Simulation summary

Ca4LuB3O10 (space group Cm), Si atom occupying a B lattice site (site 2 of 2), substituted fraction x = 1/6; r²SCAN+D3(BJ)-ATM; ΔE_sub 2.25 eV